| compound | space group | system | experimental value | theory | remark | result |
|---|---|---|---|---|---|---|
| L21 AlZnCu2 | - | - | - | OFR2 | - | average volume per atom 12.5 Å3/atom |
| SnTi2PbO6 | Amm2 | +1.2% biaxial strain parallel to (001) | - | HSE06 | - | theoretical bandgap 2.40 eV |
| Zn3HfMg2 | P4/mmm | - | - | r2SCAN+SOC | - | DOS within ~0.2 eV of E_F 0.359 states/eV per atom |
| Mg3Ba2Ge | R-3m | - | - | HSE06 | - | elastic stiffness c33 48.34 GPa; elastic stiffness c44 18.02 GPa; VRH Poisson's ratio 0.248; polycrystalline P-wave velocity 3.667 km s⁻¹; polycrystalline shear wave velocity 2.122 km s⁻¹; elastic-constant Debye temperature T_D 225.3 K |
| Au2Ag2La | Immm | - | - | HSE06 | - | theoretical bandgap 0.00 eV |
| Sn4Cr | Im-3m | - | - | GAM | - | ΔH_f 0.23 eV per atom |
| Mo4GeC2Sb | P-6m2 | in the Nb4GeC2Sb lattice | - | r2SCAN | - | mean nearest-neighbour (NN) spacing 2.346 Å; average distance from the Mo site to its 3 nearest neighbors 2.191 Å |
| Sc2CdO4 | P-42m | in the CdGa2O4 lattice | - | HSE06 | - | theoretical E_g^dir 4.624 eV |
| Ti2NbSn | P4/mmm | - | - | PBEsol | - | intrinsic resistivity at 300 K 27.5 micro-ohm cm |
| CuAg | Pmmn | - | - | PBEsol | - | polycrystalline shear wave velocity 1.866 km s⁻¹; elastic-constant Debye temperature T_D 259.1 K |
| NbHfC2 | Pmmn | - | - | LDA | doubtful: it includes the strain energy of another functional's geometry | ΔH_f -0.88 eV per atom |
| PbB2ZrO6 | R-3 | - | - | r2SCAN | - | ΔH_f -2.71 eV per atom |
| WTi | Cmmm | - | - | MS-B86bl | - | DOS within ~0.2 eV of E_F 1.342 states/eV per atom; Fermi-surface average of v_F 4.176 10⁵ m/s |
| Sc2InYN4 | R3m | - | - | PBEsol | - | shear modulus (VRH average) 117.8 GPa; Young's modulus E in the Hill approximation 293.2 GPa; elastic stiffness c11 371.3 GPa; elastic stiffness c12 110.6 GPa; elastic stiffness c13 98.30 GPa |
| HgRb2GeSe4 | I-42m | -1.5% biaxial strain parallel to (100) | - | r2SCAN | - | lattice parameter c 6.888 Å; theoretical density 5.342 g/cc; mean nearest-neighbour (NN) spacing 2.687 Å; d_min(Hg–first shell) 2.709 Å; longest center-to-vertex distance in the Hg coordination polyhedron 2.709 Å; ε_⊥ (normal to the (100) plane) 0.909 % |
| cadmium gallate spinel | - | - | density = 6.62 g/cm³ (spinel, X-ray density), a = 8.57 Å (spinel) | r2SCAN | - | theoretical density 6.566 g/cc; mean nearest-neighbour (NN) spacing 2.028 Å; lattice parameter a 8.614 Å; average distance from the Cd site to its 4 nearest neighbors 2.134 Å |
| CoFe2Si | I-4m2 | - | - | LDA | - | DOS within ~0.4 eV of E_F 0.673 states/eV per atom; degree of spin polarisation around E_F -5.20 %; largest atomic spin magnetic moment 2.614 μB |
| Al6GaBN8 | F-43m | - | - | PBEsol | - | softest optical mode frequency at q = 0 (negative if unstable) 181.7 cm⁻¹; average high-frequency dielectric constant 4.906; average lattice thermal conductivity at 300 K 42.03 W m-1 K-1; directionally averaged lattice thermal conductivity at 300 K without isotope scattering 43.11 W m-1 K-1; n_avg (long-wavelength limit, mean over directions) 2.215; double refraction (n_e − n_o) 0.000 |
| Mg3HgO4 | P-6m2 | - | - | LDA | - | average volume per atom 12.5 Å3/atom |
| Y4CS2 | Cmmm | - | - | HSE03 | - | average volume per atom 22.5 Å3/atom |
| SnSr4Te5 | R-3m | - | - | MACE-MPA-0 (machine-learned potential) | - | bulk modulus B_0 36 GPa |
| ordered Mg0.5Hg0.5S0.25Se0.75 | P3m1 | in the Cd2Hg2SSe3 lattice | - | r2SCAN+D3(BJ) | - | theoretical bandgap 0.50 eV |
| CaGeO3 perovskite | Pnma | +1% uniaxial strain along [001], other dimensions held | - | r2SCAN+D3(BJ) | - | softest optical mode frequency at q = 0 (negative if unstable) 148.6 cm⁻¹; average high-frequency dielectric constant 4.078; n_avg (long-wavelength limit, mean over directions) 2.019 |
| Mg2YPd2 | I4/mmm | - | - | HISS | - | theoretical bandgap 0.00 eV |
| Pb3Cd2BaS6 | C2/m | - | - | r2SCAN | - | ΔH_f -0.96 eV per atom |
| La6As2PSb3 | C2/m | - | - | PBEsol | - | DOS within ~0.4 eV of E_F 0.231 states/eV per atom |
| ordered Sr0.5Ca0.5C2N2S2 | C2 | - | - | AK13 | - | average high-frequency dielectric constant 2.939; n_avg (long-wavelength limit, mean over directions) 1.714 |
| Ti4Ni3PtGe4 | P-43m | - | - | PBEsol | - | theoretical bandgap 0.31 eV |
| MoTiC2 | R3m | - | - | HSE03 | - | theoretical bandgap 0.00 eV |
| Bi3Al3Cd2ZnTe3 | Cm | - | - | r2SCAN | - | ΔH_f -0.28 eV per atom |
| Y2La2O4TeSe | Amm2 | +2% biaxial strain parallel to (001) | - | PBEsol | - | strain-induced change in total energy 8.793 meV/atom; average in-plane stress (tensile positive) 3.522 GPa |
| AgKSe | P63/mmc | - | - | PBEsol | doubtful: the gap is so narrow that the bands may be crossed or inverted | theoretical bandgap 0.05 eV |